First-principles data

monoclinic CrVP₄ (space group #8) by r²SCAN → average Bader volume per V atom 8.6 Å³, average Bader volume per Cr atom 8.9 Å³, average Bader volume per P atom 15.3 Å³